Q: What does r2SCAN give for ScRh6GeP3 [P-6, #174]?
A: The unscreened plasma energy of the conduction electrons is 2.20 eV, the minimum Drude plasma frequency over polarization directions is 1.66 eV, the energy of the lowest plasmon mode is 21.80 eV, the percentage of solar radiation absorbed by an opaque slab is 47 %, the light transmittance τv of a 10 nm layer is 21 % and the hyperbolic window width is 0.00 eV.

Q: What does r2SCAN give for Y2Au3Ga2 [C2/m, #12]?
A: The unscreened plasma energy of the conduction electrons is 3.93 eV, the minimum Drude plasma frequency over polarization directions is 2.44 eV, the energy of the lowest plasmon mode is 13.07 eV, the −ε1/ε2 at 633 nm is 0.14, the percentage of solar radiation absorbed by an opaque slab is 41 % and the light transmittance τv of a 10 nm layer is 23 %.

Task: estimate the r2SCAN result for Pd2Ag4Au3 [C2/m].
Answer: unscreened plasma energy of the conduction electrons 6.15 eV, minimum Drude plasma frequency over polarization directions 5.96 eV, −ε1/ε2 at 633 nm 0.71, percentage of solar radiation absorbed by an opaque slab 30 %, light transmittance τv of a 10 nm layer 35 % and hyperbolic window width 0.00 eV

Q: What does r2SCAN give for Sr2Al2Si3 [C2/m, #12]?
A: The unscreened plasma energy of the conduction electrons is 2.11 eV, the minimum Drude plasma frequency over polarization directions is 1.47 eV, the energy of the lowest plasmon mode is 13.32 eV, the percentage of solar radiation absorbed by an opaque slab is 60 %, the light transmittance τv of a 10 nm layer is 28 % and the hyperbolic window width is 0.00 eV.

Q: What does r2SCAN give for BaCa2Al [P4/mmm, #123]?
A: The unscreened plasma energy of the conduction electrons is 3.27 eV, the minimum Drude plasma frequency over polarization directions is 1.12 eV, the energy of the lowest plasmon mode is 8.80 eV, the −ε1/ε2 at 633 nm is 0.49, the percentage of solar radiation absorbed by an opaque slab is 41 % and the light transmittance τv of a 10 nm layer is 42 %.

Q: What does r2SCAN+U give for Sr2TiNbO6 [P4/mmm, #123]?
A: The unscreened plasma energy of the conduction electrons is 3.51 eV, the energy of the lowest plasmon mode is 1.66 eV, the width of the transparent region above the plasmon frequency is 2.58 eV, the percentage of solar radiation absorbed by an opaque slab is 59 %, the light transmittance τv of a 10 nm layer is 98 % and the hyperbolic window width is 0.00 eV.

Q: What does r2SCAN+rVV10 give for ordered Hg0.75Cd0.25H [Immm, #71]?
A: The unscreened plasma energy of the conduction electrons is 3.49 eV, the minimum Drude plasma frequency over polarization directions is 0.35 eV, the energy of the lowest plasmon mode is 5.73 eV, the percentage of solar radiation absorbed by an opaque slab is 53 %, the light transmittance τv of a 10 nm layer is 46 % and the hyperbolic window width is 0.90 eV.

Task: estimate the r2SCAN result for Sc4MgCu [P4/mmm].
Answer: unscreened plasma energy of the conduction electrons 3.05 eV, minimum Drude plasma frequency over polarization directions 2.36 eV, energy of the lowest plasmon mode 12.62 eV, −ε1/ε2 at 633 nm 0.08, percentage of solar radiation absorbed by an opaque slab 42 % and light transmittance τv of a 10 nm layer 29 %